DFT results

SiO2 on the polar faces of GaN, Ga atom (bonded to 1 F at 1.76 Å and 3 N at 1.91 to 1.94 Å; bonded to the added F; 0.9 Å into the GaN from the interface at the Ga face (0001) of GaN) at a Ga dangling bond (backed by three N) with added F (charge 0; at the interface at the Ga face (0001) of GaN) in a stack | HSE (remark: one small model of the interface) | IAO partial charge on Ga in the ground state: 1.00 e